Cl6 Cu2 Sn1 (space group R-3), 2D form, 1-layer; HSE06+BSE; lowest direct exciton binding energy: 1.231 eV; lowest dipole-allowed exciton energy: 1.375 eV
sodium strontium orthoborate (space group C2/m); G0W0+BSE; lowest direct exciton binding energy: 0.837 eV; n(589 nm) with excitonic effects: 1.735
S1 Se1 Sn1 Zn1 (space group P3m1), 2D form, 2-layer slab; HSE06+BSE; lowest direct exciton binding energy: 0.327 eV
H1 In1 O3 S1 (space group P-1); HSE06+BSE; lowest direct exciton binding energy: 0.621 eV; n(589 nm) with excitonic effects: 2.080
Mo2Se3Te (space group P2/m), sheet, 1 layer; HSE06+BSE; lowest direct exciton binding energy: 0.482 eV; lowest dipole-allowed exciton energy: 1.439 eV
S5 Te1 Zr3 (space group P31m), 2D form, 1-layer; HSE06+BSE; lowest direct exciton binding energy: 0.597 eV; lowest dipole-allowed exciton energy: 1.366 eV
AlTaO4 (space group P2/c); HSE06+BSE; lowest direct exciton binding energy: 0.764 eV; lowest dipole-allowed exciton energy: 4.824 eV; n(589 nm) with excitonic effects: 2.205
ordered Zr0.5Ti0.5O2 (space group I-4m2); HSE06+BSE; lowest direct exciton binding energy: 0.616 eV; n(589 nm) with excitonic effects: 2.341 [measured: Zr0.5Ti0.5O2 (Pbcn): refractive index = 2.2 (film, at 500 nm)]
HfTiSnS6 (space group R3), sheet, 1 layer; HSE06+BSE; lowest direct exciton binding energy: 0.562 eV; lowest dipole-allowed exciton energy: 1.189 eV
Ca1 Mg1 Mo2 O8 (space group P422); HSE06+BSE; lowest direct exciton binding energy: 1.381 eV; n(589 nm) with excitonic effects: 2.149
O8 Si1 Sr1 V2 (space group P-3); G0W0+BSE; lowest direct exciton binding energy: 1.683 eV; lowest dipole-allowed exciton energy: 4.471 eV; n(589 nm) with excitonic effects: 1.906
SrIn2Ge2O8 (space group P-3); HSE06+BSE; lowest direct exciton binding energy: 0.856 eV; lowest dipole-allowed exciton energy: 3.220 eV; n(589 nm) with excitonic effects: 1.849